Simulation summary

DFT-r2SCAN predicts that an O atom (bonded to 2 In and 1 Ga at 1.87 to 2.22 Å) in InGaZnO₄ with an amorphous structure (sample 8, generated by quenching, no defect introduced) (remark: such values missed their lab check; a learned potential made the glass) has a ¹⁷O quadrupole coupling constant (C_Q) of 4.82 MHz and an asymmetry parameter of the nuclear quadrupole interaction of 0.50.